Compound & Symmetry & Case & Theory & Result \\
\hline
cubic C (carbon) & Fd$\bar{3}$m & Mg$_{\mathrm{C}}$–Al$_{\mathrm{C}}$ complex, charge 0, spin 1/2, about Cs symmetry, nucleus: C with 4 C at 1.50 to 1.56 Å, 1.5 Å from the atom with the most spin, mean of 2 alike & HSE & ¹³C Fermi contact term a -6.11 MHz; b(¹³C) (where A∥ = a + 2b) 1.50 MHz; spin density integrated over the atom's Voronoi cell 0.003 electrons; integrated s spin density inside the atomic PAW sphere -0.001 electrons \\
3C-carborundum & F$\bar{4}$3m & Cr$_{\mathrm{Si}}$ center, 3C polytype, charge +1, spin 1/2, about D2d symmetry, nucleus: C with 1 Cr at 1.90 Å and 3 Si at 1.90 to 1.92 Å, 1.9 Å from the atom with the most spin, mean of 4 alike & HSE & ¹³C Fermi contact term a -30.0 MHz; b(¹³C) (where A∥ = a + 2b) 2.81 MHz; spin density integrated over the atom's Voronoi cell -0.060 electrons; integrated s spin density inside the atomic PAW sphere -0.006 electrons; PAW-sphere p spin population of the atom -0.044 electrons \\